Computed values

According to PBEsol on HSE06 geometries, the H interstitial complexed with In at the Hf position (Hᵢ–In_Hf) in monoclinic hafnium oxide (charge +1, spin 1/2, about C1 symmetry, nucleus: Hf with 7 O at 2.07 to 2.20 Å, 2.07 Å from the atom with the most spin) (remark: the isotropic part lacks core polarization) has a Hf-177 isotropic HFCC of -17.4 MHz and a ¹⁷⁷Hf dipolar HFC A_dip (A∥ = A_iso + 2A_dip) of 0.50 MHz.